{"compound": "InSb:Te (F-43m, N_Te = 4.5×10²⁰ cm⁻³, 3.12% of Sb sites)", "system": "neutral dopants in a periodic supercell, lattice constants fixed at the undoped r2SCAN+rVV10 values, without SOC", "method": "HSE06 on r²SCAN geometries", "remark": "not checked against measurements", "shift of the valence band edge on doping (aligned at the host's cores) [eV]": -0.060, "spectral weight kept by the valence band edge [%]": 99, "share of the valence band edge on Te [%]": 1.5, "shift of the conduction band edge on doping (aligned at the host's cores) [eV]": -0.075, "spectral weight kept by the conduction band edge [%]": 99, "share of the conduction band edge on Te [%]": 1.4}
{"compound": "pristine Mo(110)", "system": "C atom (bonded to 3 H and Si; one of 3 alike) of intact adsorbed SiMe3F, coverage = 0.89/nm2", "method": "r²SCAN ΔSCF on r²SCAN+rVV10 geometries", "remark": "its lab check passed, but had no case like this; at best metastable, as a reacted form is lower; the hole is probably overscreened in this small cell", "core-level C 1s binding energy (from the Fermi level, calibrated to one measured line) [eV]": 284.52}
{"compound": "NO on the hfac-covered Rh(111) surface (1.3 hfac nm⁻²)", "system": "1.57 nm² cell, hfac: hexafluoroacetylacetonate", "method": "rev-vdW-DF2", "net Bader charge on the adsorbate [e]": -0.45, "work function change on adsorption [eV]": 0.06, "highest harmonic wavenumber of the adsorbate [cm-1]": 1498}
{"compound": "hexagonal AlN", "space_group": "P6₃mc, no. 186", "system": "Al-site V at a c-type TSD, pure screw, b = [0001] along its own line, minimum-energy core found, single defect in a cell 10.0 Å long along the line", "method": "DFT (r2SCAN)", "remark": "not checked against measurements", "transition level above the bulk valence band (+2/+1, at the core) [eV]": 1.61, "transition level above the bulk valence band (+1/0, at the core) [eV]": 2.18, "transition level above the bulk valence band (0/-1, at the core) [eV]": 2.49, "transition level above the bulk valence band (-1/-2, at the core) [eV]": 3.22, "transition level above the bulk valence band (+2/+1, in the bulk) [eV]": 1.16, "transition level above the bulk valence band (+1/0, in the bulk) [eV]": 2.00}
{"compound": "aqueous conversion of [Ti(C6H6O7)(OH)(H2O)2] (octahedral, doublet, ligand bound by 1 alcohol OH and 2 carboxyl O, protonated at carboxyl O and coordinated alcohol O) to [Ti(C6H5O7)(H2O)4] (pentagonal bipyramidal, doublet, ligand bound by 1 alcohol O and 2 carboxyl O, protonated at carboxyl O)", "system": "balanced by liquid water; ligand, in any protonation state: citrate", "method": "ωB97M-V/SMD//B3LYP-D4 with 12 explicit outer waters and a learned potential's vibrations", "remark": "not checked against measurements; unsure by about 10 kJ/mol", "standard Gibbs energy change at 25 °C [kJ/mol]": 6.0}
{"compound": "interstitial oxygen near the interface between amorphous SiO₂ and amorphous InGaZnO₄ in model 2", "system": "d = 0.4 Å from interface 2 into a-SiO₂, bonding: 2 O (q = +2), 1 Si + 2 Zn (q = -2)", "method": "hybrid DFT (HSE06)", "remark": "one site in one model; includes a wider rearrangement of the stack; the defect moves or rebonds away from this site; not converged with the cell's size; this method missed its lab check", "effective correlation energy U (charge -1) [eV]": 0.25}
{"compound": "added K atom in a-Ta₃N₅", "system": "net charge +1, Fermi energy at midgap, cell average over ground-state sites", "method": "HSE06 on r²SCAN geometries", "remark": "not checked against measurements; a learned potential made the glass; the glass settled further in some cells", "solution energy (against a free K atom) [eV]": -2.91}
{"compound": "chlorine incorporated in place of oxygen in an amorphous In-Ga-O network (In-to-Ga ratio of 2 to 1)", "system": "O site, originally CN = 3 with r(O–Ga) = 1.86, 1.94 Å and r(O–In) = 2.26 Å", "method": "HISS", "remark": "a learned potential made the glass; not checked against measurements; one site in one model; one of its charges may have a lower form; includes a lasting rearrangement of the glass", "transition level below conduction band (+1/-1) [eV]": -0.49}
{"compound": "cubic diamond (C)", "system": "Si(C)–Mg(C) complex, charge 0, atom: Si with 6 C at 1.82 to 2.27 Å and 1 Mg at 2.20 Å, part of the defect", "method": "PBEsol ΔSCF on r²SCAN geometries", "remark": "such values missed their lab check; one k-point can split like atoms by about 0.3 eV; the frozen core may make Si's shifts 10 to 20% too large", "core-level Si 2p binding-energy shift (relative to Si on C's site at charge 0) [eV]": 0.34}
{"compound": "amorphous In-Ga oxide (In:Ga = 1:2)", "system": "O atom (bonded to 2 In and 1 Ga; 2.93 Å from the defect) at interstitial H (charge -1; as a hydroxyl; nearest metals Ga at 2.4 Å, Ga at 2.5 Å, Ga at 2.8 Å, In at 2.9 Å and In at 3.2 Å)", "method": "DFT (r2SCAN)", "remark": "such values missed their lab check; a learned potential made the glass; metals trap two of the electrons, and in HSE06 such forms are almost never as stable as charge +1; includes a lasting rearrangement of the glass", "quadrupole coupling C_Q of ¹⁷O [MHz]": 5.27, "field-gradient asymmetry η": 0.16}
{"compound": "orthorhombic Ni₂Si", "space_group": "Pnma, no. 62", "system": "silver diffusion via vacancies, Ni sublattice, paired with V_Ni, lattice parameters b < a < c", "method": "RPBE on r²SCAN geometries", "remark": "the same calculation in r2SCAN missed its lab check", "activation energy of diffusion at a fixed vacancy concentration [eV]": 0.90}
{"compound": "Zr adatom on Au(100)", "method": "r²SCAN+rVV10", "remark": "this method missed its lab check on barriers; the adatom is metastable, as it's lower once it enters or rearranges the surface", "hopping diffusion barrier in the easiest direction [eV]": 1.410, "barrier for exchange with a surface atom [eV]": 0.046}